cubic ordered In₀.₂₅Al₀.₇₅As in P4̄3m, no. 215, F replacing As (F_As), an ordered alloy by DFT-r2SCAN -> shortest F–Al separation, defect charge +2 1.90 Å, off-center displacement of F (charge state +2) 0.94 Å, shortest F–Al separation, defect charge 0 1.89 Å, off-center displacement of F (charge state 0) 1.30 Å, shortest F–Al separation, defect charge -1 1.82 Å, off-center displacement of F (charge state -1) 1.42 Å